DFT results

GaAlNAs(11-20) surface [R3m], 5.4 Å thin film
functional: MACE-MPA-0 (machine-learned potential)
surface energy γ: 0.50 J/m^2